We ran r2SCAN+rVV10, against HSE06's band edges on P at the S position in AlGaZnLi<sub>2</sub>S<sub>5</sub> (No. 4) and found that its depth of the deepest CTL from the closest band edge is 1.71 eV, its defect donor level below the conduction band edge is 3.65 eV, its acceptor CTL w.r.t. VBM is 1.71 eV, its classical carrier capture barrier ΔE<sub>b</sub> is 1.53 eV and its acceptor-related emission peak energy is 1.84 eV. We ran r2SCAN+rVV10 on Co<sub>3</sub>Ta<sub>2</sub>TiSi<sub>2</sub>P (No. 44) and found that its ΔE<sub>f</sub> is -0.7 eV atom⁻¹. When CdNi<sub>4</sub>Zr (No. 216) is calculated with r2SCAN, the bulk modulus K is 180 GPa. When HfSb2O5 (Pbcn) is calculated with HSE06, the calculated minimum direct band gap is 3.36 eV, the calculated band-gap energy (incl. SOC) is 3.23 eV, the ρ is 6.60 g/cm3 and the decomposition energy ΔE<sub>d</sub> (compound minus competing phases) is 90 meV atom⁻¹. When Co<sub>2</sub>SrF<sub>6</sub> (No. 162) is calculated with HSE06, the calculated VBM–CBM gap is 5.1 eV. We ran r2SCAN on ThMg2Ni9 (R-3m) and found that its shear modulus is 68 GPa and its Young's modulus is 177 GPa. When a Zn<sub>8</sub>Be<sub>8</sub>Ge<sub>15</sub>RuN<sub>32</sub>(121) slab (No. 81) is calculated with r2SCAN (remark: may be polar), the specific surface energy is 2.4 J/m². When AuCa<sub>2</sub>As<sub>2</sub> (No. 187) is calculated with r2SCAN, the shear modulus is 14 GPa and the Young's modulus is 40 GPa. We ran r2SCAN+rVV10 on Ca4Bi2O (I4/mmm) and found that its volume per atom is 26 Å³/atom. When SnCs<sub>2</sub>TeS<sub>4</sub> (No. 140) is calculated with r2SCAN+rVV10, the ΔE<sub>f</sub> is -0.9 eV atom⁻¹. We ran r2SCAN on Y<sub>3</sub>Ca<sub>2</sub>Ge<sub>3</sub> (No. 193) and found that its ΔE<sub>f</sub> is -0.8 eV atom⁻¹. We ran RPBE on a V<sub>2</sub>NbO<sub>6</sub>(100) slab (No. 4) and found that its H adsorption energy (RPBE) is -0.20 eV.